Computed values

crystal & space group & case & functional & net magnetic moment [μB/atom] \\
\hline
Au$_5$V & P2/m, #10 & biaxial ε$_∥$ = -0.75%, (001) plane & PBEsol & 0.00 \\